Calculated properties

LDA predicts that Mg2HgIn2Si (Pm, No. 6) has a D(E) averaged from about 0.4 eV below to about 0.4 eV above E_F of 0.348 states/eV per atom.

PW91 gives WSiC2 (Pm, No. 6) (+0.5% [010] uniaxial strain) a D(E) averaged from about 0.4 eV below to about 0.4 eV above E_F of 0.358 states/eV per atom.

vdW-DF-cx gives WMo2N3 (P-3m1, No. 164) (biaxially strained by +0.8% in the (0001) plane) a D(E) averaged from about 0.4 eV below to about 0.4 eV above E_F of 0.465 states/eV per atom.

optB86b-vdW predicts that Na5LiSe6 (P-62m) (at 1.5 GPa) (remark: doubtful: the k-mesh, or the interpolation on it, may be too coarse) has a D(E) averaged from about 0.4 eV below to about 0.4 eV above E_F of 0.280 states/eV per atom.

PBEsol gives AuAg12In3 (Pmmm) (+1.6% uniaxial strain along [010], other dimensions held) a D(E) averaged from about 0.4 eV below to about 0.4 eV above E_F of 0.289 states/eV per atom, an E_strained − E_unstrained of 1.983 meV per atom and a uniaxial stress (tension positive) of 2.254 GPa.

PBE predicts that ZnPtSe2 (P-3m1) has a D(E) averaged from about 0.4 eV below to about 0.4 eV above E_F of 0.532 states/eV per atom.

r2SCAN predicts that Tl6Sb5Bi (P-4m2) (-3% uniaxial strain along [100]) has a D(E) averaged from about 0.4 eV below to about 0.4 eV above E_F of 0.155 states/eV per atom, an E_strained − E_unstrained of 4.239 meV per atom and a uniaxial stress (tension positive) of -1.139 GPa.

r2SCAN gives SrLaCuO4 (Cmmm, No. 65) (biaxially strained by -1.6% in the (001) plane) a D(E) averaged from about 0.4 eV below to about 0.4 eV above E_F of 0.246 states/eV per atom, an E_strained − E_unstrained of 5.411 meV per atom and an average in-plane stress (tensile positive) of -4.077 GPa.

PBE+D3(BJ) gives TaPtSe4 (C2/c, No. 15) (-0.75% [010] uniaxial strain) (remark: doubtful) a D(E) averaged from about 0.4 eV below to about 0.4 eV above E_F of 0.503 states/eV per atom.

WC predicts that Fe2GaO4 (Imma, No. 74) (biaxially strained by -1% in the (100) plane) (remark: doubtful) has a D(E) averaged from about 0.4 eV below to about 0.4 eV above E_F of 0.529 states/eV per atom and a DOS spin polarization near E_F of 8.87 %.

GFN1-xTB (tight binding) predicts that Si2CGe (P3m1, No. 156) (+0.75% [1-100] uniaxial strain) has a D(E) averaged from about 0.4 eV below to about 0.4 eV above E_F of 0.187 states/eV per atom.

GFN1-xTB (tight binding) predicts that SnSi11 (C222, No. 21) (biaxially strained by +0.75% in the (001) plane) has a D(E) averaged from about 0.4 eV below to about 0.4 eV above E_F of 0.510 states/eV per atom, an E_strained − E_unstrained of 1.507 meV per atom and an average in-plane stress (tensile positive) of 1.810 GPa.

PBEsol predicts that NbBi2O6 (Pbca, No. 61) has a D(E) averaged from about 0.4 eV below to about 0.4 eV above E_F of 0.426 states/eV per atom.

LDA predicts that Zr4Al3C6 (P63/mmc) (+3% uniaxial strain along [0001], other dimensions held) has a D(E) averaged from about 0.4 eV below to about 0.4 eV above E_F of 0.102 states/eV per atom.

r2SCAN predicts that Ru3PtNi8 (C2/m, No. 12) has a D(E) averaged from about 0.4 eV below to about 0.4 eV above E_F of 1.646 states/eV per atom.

PBEsol gives RuCoIrPdSi8 (Pmm2) a D(E) averaged from about 0.4 eV below to about 0.4 eV above E_F of 0.318 states/eV per atom.